Simulation summary

Q: What does r²SCAN give for trigonal Pd2Pt3Zn4 (P-3m1, no. 164)?
A: The formation energy from the elements is -0.54 eV per atom.

Task: estimate the r2SCAN+rVV10 result for Cs3HoSc2Te6 (C2/m).
Answer: formation energy from the elements -1.54 eV per atom